harmonic transition-state theory on optB88-vdW//rev-vdW-DF2 gives the reaction CoO(iPr-amd)* → CoO* + iPr-amd* on Co(0001) (iPr-amd: N,N'-diisopropylacetamidinate) (remark: the same calculation in rev-vdW-DF2 missed its lab check on barriers) a log10 k_fwd (s⁻¹) at 200 °C of 3.2, a log10 k_fwd (s⁻¹) at 300 °C of 4.9, a log10 k_fwd (s⁻¹) at 400 °C of 6.1 and a base-10 logarithm of the per-site reverse rate constant in s⁻¹ at 300 °C and unit coverages of 9.9.

harmonic transition-state theory on RPBE//rev-vdW-DF2 gives CF3C(O)CC(CF)O* → CC(O)CC(CF3)O* + F* on the Al-terminated θ-CuAl2(001) surface (remark: the surface itself rearranges) a log10 k_fwd (s⁻¹) at 200 °C of 10.3, a log10 k_fwd (s⁻¹) at 300 °C of 10.8, a log10 k_fwd (s⁻¹) at 400 °C of 11.2 and a base-10 logarithm of the per-site reverse rate constant in s⁻¹ at 300 °C and unit coverages of -7.3.

harmonic transition-state theory on rev-vdW-DF2 gives the reaction CH3C(CH)OH* → CH3C(CH)O* + H* on Ir(211) (remark: this method missed its lab check on barriers; the barrier may be too low, as DFT didn't follow the whole path) a log10 k_fwd (s⁻¹) at 200 °C of 9.4, a log10 k_fwd (s⁻¹) at 300 °C of 10.1, a log10 k_fwd (s⁻¹) at 400 °C of 10.6 and a base-10 logarithm of the per-site reverse rate constant in s⁻¹ at 300 °C and unit coverages of 3.8.

harmonic transition-state theory on RPBE//rev-vdW-DF2 predicts that SiH2Cl* → SiHCl* + H* on Rh(211) (remark: a bond is so stretched that an adsorbate may be little more than its pieces) has a log10 k_fwd (s⁻¹) at 200 °C of 12.9, a log10 k_fwd (s⁻¹) at 300 °C of 12.9 and a log10 k_fwd (s⁻¹) at 400 °C of 12.9.

harmonic transition-state theory on RPBE//rev-vdW-DF2 predicts that the formation of MoNI* and I* from MoNI2* on the Mo/N-terminated β-Mo2N(001) slab (remark: the saddle has no imaginary mode on a rigid slab) has a log10 k_fwd (s⁻¹) at 200 °C of 11.9, a log10 k_fwd (s⁻¹) at 300 °C of 12.0, a log10 k_fwd (s⁻¹) at 400 °C of 12.0 and a base-10 logarithm of the per-site reverse rate constant in s⁻¹ at 300 °C and unit coverages of 5.5.

harmonic transition-state theory on optB88-vdW//rev-vdW-DF2 predicts that the reaction Mo(EtCp)2* + H* → Mo(EtCp)* + EtCpH* on Mo(110) (EtCpH: 1-ethylcyclopentadiene) (remark: the same calculation in rev-vdW-DF2 missed its lab check on barriers; the saddle is only one stage's, and another may be higher; DFT didn't follow the whole path) has a log10 of the forward rate constant in s⁻¹ at 200 °C, per site at unit coverages of -5.9, a log10 of the forward rate constant in s⁻¹ at 300 °C, per site at unit coverages of -2.6, a log10 of the forward rate constant in s⁻¹ at 400 °C, per site at unit coverages of -0.2 and a base-10 logarithm of the per-site reverse rate constant in s⁻¹ at 300 °C and unit coverages of 5.2.

harmonic transition-state theory on optB88-vdW//rev-vdW-DF2 gives Al(C2H5)2Br* → Al(C2H5)Br* + C2H5* on Al-terminated Al3Ta(110) (remark: the same calculation in rev-vdW-DF2 missed its lab check on barriers; no saddle was found on the path) a log10 k_fwd (s⁻¹) at 200 °C of 11.8, a log10 k_fwd (s⁻¹) at 300 °C of 12.2, a log10 k_fwd (s⁻¹) at 400 °C of 12.6, a base-10 logarithm of the per-site reverse rate constant in s⁻¹ at 300 °C and unit coverages of 13.1 and a log₁₀ of the surface reaction probability per collision from the gas phase at 300 °C of 0.0.

harmonic transition-state theory on r²SCAN+rVV10//rev-vdW-DF2 predicts that CHCH2OH* → CCH2OH* + H* on Ru(0001) (remark: the same calculation in rev-vdW-DF2 missed its lab check on barriers) has a log10 k_fwd (s⁻¹) at 200 °C of 12.2, a log10 k_fwd (s⁻¹) at 300 °C of 12.5, a log10 k_fwd (s⁻¹) at 400 °C of 12.6 and a base-10 logarithm of the per-site reverse rate constant in s⁻¹ at 300 °C and unit coverages of 6.9.

harmonic transition-state theory on rev-vdW-DF2 gives the reaction Al(N(CH3)2)(Cp)* → Al(Cp)* + N(CH3)2* on Al-terminated RuAl(100) (remark: this method missed its lab check on barriers) a log10 k_fwd (s⁻¹) at 200 °C of 4.1, a log10 k_fwd (s⁻¹) at 300 °C of 6.0, a log10 k_fwd (s⁻¹) at 400 °C of 7.3 and a base-10 logarithm of the per-site reverse rate constant in s⁻¹ at 300 °C and unit coverages of 12.1.

harmonic transition-state theory on optB88-vdW//rev-vdW-DF2 gives cyclo[CH(SiH2)CHCHCHCH]* dissociation to (Cp)* and SiH2* over Si-terminated C49 TiSi2(021) (indexed with a < c < b) (remark: the same calculation in rev-vdW-DF2 missed its lab check on barriers) a log10 k_fwd (s⁻¹) at 200 °C of 8.3, a log10 k_fwd (s⁻¹) at 300 °C of 9.5, a log10 k_fwd (s⁻¹) at 400 °C of 10.4 and a base-10 logarithm of the per-site reverse rate constant in s⁻¹ at 300 °C and unit coverages of 7.4.

harmonic transition-state theory on rev-vdW-DF2 predicts that the decomposition of adsorbed Co(cyclo[C(CHCH3)CHCHCHCH]) to an adsorbed cobalt atom and adsorbed cyclo[C(CHCH3)CHCHCHCH] on the silicon-terminated (111) surface of CoSi2 (remark: this method missed its lab check on barriers; the program warned about an electronic state) has a log10 k_fwd (s⁻¹) at 200 °C of -1.3, a log10 k_fwd (s⁻¹) at 300 °C of 1.2, a log10 k_fwd (s⁻¹) at 400 °C of 2.9 and a base-10 logarithm of the per-site reverse rate constant in s⁻¹ at 300 °C and unit coverages of 8.4.

harmonic transition-state theory on rev-vdW-DF2 gives the reaction AlCl* + H* → Al* + HCl* on W(110) (remark: this method missed its lab check on barriers) a log10 of the forward rate constant in s⁻¹ at 200 °C, per site at unit coverages of -10.8, a log10 of the forward rate constant in s⁻¹ at 300 °C, per site at unit coverages of -6.6, a log10 of the forward rate constant in s⁻¹ at 400 °C, per site at unit coverages of -3.6 and a base-10 logarithm of the per-site reverse rate constant in s⁻¹ at 300 °C and unit coverages of 12.1.

harmonic transition-state theory on r²SCAN+rVV10//rev-vdW-DF2 predicts that the reaction AlH2(Cp)* → AlH2* + (Cp)* on Al/Sc-terminated Al3Sc(111) (remark: the same calculation in rev-vdW-DF2 missed its lab check on barriers) has a log10 k_fwd (s⁻¹) at 200 °C of 10.8, a log10 k_fwd (s⁻¹) at 300 °C of 11.1, a log10 k_fwd (s⁻¹) at 400 °C of 11.4, a base-10 logarithm of the per-site reverse rate constant in s⁻¹ at 300 °C and unit coverages of 3.2 and a log₁₀ of the surface reaction probability per collision from the gas phase at 300 °C of 0.0.

harmonic transition-state theory on r²SCAN+rVV10//rev-vdW-DF2 gives the dissociation of adsorbed CH2CNH into adsorbed CH2CN and H on the Ni/Si-terminated NiSi(111) surface (remark: the same calculation in rev-vdW-DF2 missed its lab check on barriers; the surface itself rearranges) a log10 k_fwd (s⁻¹) at 200 °C of 1.0, a log10 k_fwd (s⁻¹) at 300 °C of 3.1, a log10 k_fwd (s⁻¹) at 400 °C of 4.7, a base-10 logarithm of the per-site reverse rate constant in s⁻¹ at 300 °C and unit coverages of -0.9 and a log₁₀ of the surface reaction probability per collision from the gas phase at 300 °C of 0.0.

harmonic transition-state theory on RPBE//rev-vdW-DF2 gives the reaction of adsorbed Al(CH3CH(CH2)CH3)2 with adsorbed TiCl4 to form adsorbed Al(CH3CH(CH2)CH3)2Cl and TiCl3 on the Al-terminated (110) surface of γ-TiAl (remark: may include the slab's own magnetism; the program warned about an electronic state; a lower minimum lies just before the saddle) a log10 of the forward rate constant in s⁻¹ at 200 °C, per site at unit coverages of 8.1, a log10 of the forward rate constant in s⁻¹ at 300 °C, per site at unit coverages of 9.0 and a log10 of the forward rate constant in s⁻¹ at 400 °C, per site at unit coverages of 9.5.

harmonic transition-state theory on RPBE//rev-vdW-DF2 gives AlH(CH3)2Cl* → AlH(CH3)Cl* + CH3* on Al-terminated Al3Ti(110) (remark: the saddle is mainly another motion than the bond's breaking) a log10 k_fwd (s⁻¹) at 200 °C of 9.6, a log10 k_fwd (s⁻¹) at 300 °C of 10.1, a log10 k_fwd (s⁻¹) at 400 °C of 10.4 and a base-10 logarithm of the per-site reverse rate constant in s⁻¹ at 300 °C and unit coverages of 6.4.

harmonic transition-state theory on optB88-vdW//rev-vdW-DF2 gives the reaction CH3CH2NHCH3* → CH3NHCH2CH2* + H* on Ni(111) (remark: the same calculation in rev-vdW-DF2 missed its lab check on barriers) a log10 k_fwd (s⁻¹) at 200 °C of 5.5, a log10 k_fwd (s⁻¹) at 300 °C of 6.7, a log10 k_fwd (s⁻¹) at 400 °C of 7.6, a base-10 logarithm of the per-site reverse rate constant in s⁻¹ at 300 °C and unit coverages of 7.5 and a log₁₀ of the surface reaction probability per collision from the gas phase at 300 °C of -0.3.

harmonic transition-state theory on optB88-vdW//rev-vdW-DF2 predicts that the reaction SiH3SiHSiH3* → SiH3SiH* + SiH3* on Ru/Si-terminated CsCl-type RuSi(110) (remark: the same calculation in rev-vdW-DF2 missed its lab check on barriers; a bond is so stretched that an adsorbate may be little more than its pieces; the surface itself rearranges; only an estimate, as no saddle converged) has a log10 k_fwd (s⁻¹) at 200 °C of 8.0, a log10 k_fwd (s⁻¹) at 300 °C of 8.7, a log10 k_fwd (s⁻¹) at 400 °C of 9.3 and a base-10 logarithm of the per-site reverse rate constant in s⁻¹ at 300 °C and unit coverages of 7.2.

harmonic transition-state theory on rev-vdW-DF2 predicts that SiI2CH3* → SiICH3* + I* on Cu(111) (remark: this method missed its lab check on barriers; the saddle is mainly another motion than the bond's breaking; further bonds break past the saddle) has a log10 k_fwd (s⁻¹) at 200 °C of 7.3, a log10 k_fwd (s⁻¹) at 300 °C of 8.6, a log10 k_fwd (s⁻¹) at 400 °C of 9.4 and a base-10 logarithm of the per-site reverse rate constant in s⁻¹ at 300 °C and unit coverages of 13.1.

harmonic transition-state theory on optB88-vdW//rev-vdW-DF2 predicts that SiHCH3* → CH3* + SiH* on Si-terminated Mo3Si(110) (remark: the same calculation in rev-vdW-DF2 missed its lab check on barriers) has a log10 k_fwd (s⁻¹) at 200 °C of 0.6, a log10 k_fwd (s⁻¹) at 300 °C of 2.7, a log10 k_fwd (s⁻¹) at 400 °C of 4.2 and a base-10 logarithm of the per-site reverse rate constant in s⁻¹ at 300 °C and unit coverages of 4.9.

harmonic transition-state theory on optB88-vdW//rev-vdW-DF2 gives the reaction AlH2(dmap)* → AlH2* + dmap* on Al/Ni-terminated NiAl(110) (dmap: 1-dimethylamino-2-propoxide) (remark: the same calculation in rev-vdW-DF2 missed its lab check on barriers; only an estimate, as no saddle converged) a log10 k_fwd (s⁻¹) at 200 °C of -3.3, a log10 k_fwd (s⁻¹) at 300 °C of -0.4, a log10 k_fwd (s⁻¹) at 400 °C of 1.6, a base-10 logarithm of the per-site reverse rate constant in s⁻¹ at 300 °C and unit coverages of 6.0 and a log₁₀ of the surface reaction probability per collision from the gas phase at 300 °C of -0.3.

harmonic transition-state theory on rev-vdW-DF2 predicts that the reaction of adsorbed WF2 with adsorbed H to form adsorbed WF and adsorbed HF on the Si-terminated (112) surface of WSi2 in the tetragonal structure (remark: this method missed its lab check on barriers; the saddle is only one stage's, and another may be higher; DFT didn't follow the whole path) has a log10 of the forward rate constant in s⁻¹ at 200 °C, per site at unit coverages of 0.4, a log10 of the forward rate constant in s⁻¹ at 300 °C, per site at unit coverages of 2.6, a log10 of the forward rate constant in s⁻¹ at 400 °C, per site at unit coverages of 4.1 and a base-10 logarithm of the per-site reverse rate constant in s⁻¹ at 300 °C and unit coverages of 8.5.

harmonic transition-state theory on RPBE//rev-vdW-DF2 gives the dissociation of adsorbed CH3NH into adsorbed CH2NH and H on the Al/Rh-terminated RhAl(110) surface a log10 k_fwd (s⁻¹) at 200 °C of 4.0, a log10 k_fwd (s⁻¹) at 300 °C of 5.5, a log10 k_fwd (s⁻¹) at 400 °C of 6.5 and a base-10 logarithm of the per-site reverse rate constant in s⁻¹ at 300 °C and unit coverages of 7.5.

harmonic transition-state theory on r²SCAN+rVV10//rev-vdW-DF2 predicts that the reaction Pt(cod)* → Pt* + cod* on Si-terminated PtSi(011) (axes b < a < c) (cod: 1,5-cyclooctadiene) (remark: the same calculation in rev-vdW-DF2 missed its lab check on barriers; the saddle has no imaginary mode on a rigid slab) has a log10 k_fwd (s⁻¹) at 200 °C of -4.9, a log10 k_fwd (s⁻¹) at 300 °C of -1.8, a log10 k_fwd (s⁻¹) at 400 °C of 0.3 and a base-10 logarithm of the per-site reverse rate constant in s⁻¹ at 300 °C and unit coverages of 3.0.